Within r2SCAN meta-GGA, Ca<sub>3</sub>Pd<sub>2</sub>Sb<sub>2</sub> (space group Pbcm, orthorhombic) is found to have an atomic volume of 24.3 Å³/atom.
Within r2SCAN+U, NaMnMoF<sub>6</sub> (space group P-31c, trigonal) is found to have an atomic volume of 13.8 Å³/atom.
Within r2SCAN+U, YAcFe<sub>2</sub>O<sub>6</sub> (space group Cm, monoclinic) is found to have an effective electron mass along a* of 4.5 m_e and an effective electron mass in the c direction of 22 m_e.
Cu<sub>2</sub>Ag<sub>7</sub> (space group C2/m, monoclinic) was studied in r2SCAN meta-GGA, where its R(450 nm) equals 67 %, its R(550 nm) equals 85 %, its R(633 nm) equals 94 % and its R(650 nm) equals 95 %.
Within r2SCAN meta-GGA, Sr<sub>2</sub>Ir<sub>5</sub>Si<sub>4</sub> (space group Fmmm, orthorhombic) is found to have a 4d-projected local density of states at the Fermi level per eV per strontium atom of 0.38, a 5d-projected local density of states at the Fermi level per eV per iridium atom of 0.32 and a 3p-projected local density of states at the Fermi level per eV per silicon atom of 0.25.
Within r2SCAN+rVV10, C<sub>15</sub>H<sub>15</sub>Br<sub>2</sub>Cu<sub>2</sub>N<sub>3</sub>O<sub>3</sub> (space group P-1, triclinic) is found to have a density-of-states mass of conduction electrons of 9.2 m_e, an effective DOS N<sub>c</sub> (T = 300 K) of 7e+20 per cm³, a gap to the next-higher conduction band of 0.00 eV, a valence-band density-of-states effective mass of 16 m_e, an effective density of states for holes at room temperature of 1.6e+21 per cm³ and an energy separation between the two highest valence bands of 0.03 eV.
Zr<sub>4</sub>C<sub>3</sub> (space group C2/m, monoclinic) was studied in r2SCAN meta-GGA (remark: metallic, and in good metals electrons carry most of the heat), where its carrier thermal conductivity at room temperature according to the Wiedemann–Franz law equals 24 W m⁻¹ K⁻¹, its Pugh ratio (K/G) equals 1.59, its longitudinal wave velocity equals 7.21 km s⁻¹, its shear wave velocity equals 4.22 km s⁻¹, its average speed of sound equals 4.68 km s⁻¹, its θ<sub>Debye</sub> equals 566 K and its glass limit of κ<sub>lat</sub> equals 1.4 W m⁻¹ K⁻¹.
Ba2Pd3SnSb4 (space group P-4m2) was studied in r2SCAN+rVV10, where its volumetric mass density equals 7.74 g/cm³.